Simulation summary

Within HSE06, monoclinic Zr4NiS8 (space group C2/m, No. 12) is found to have a computed Eg of 0.00 eV.
monoclinic UMnCsS4 (space group P2_1/m, No. 11) was studied in HSE06, where its computed Eg equals 0.00 eV.
Within HSE06, monoclinic Co2KRbSe4 (space group C2, No. 5) is found to have a computed Eg of 0.00 eV.
Within r2SCAN+rVV10, monoclinic NpU2K2S6 (space group C2/m, No. 12) is found to have a computed Eg of 0.00 eV.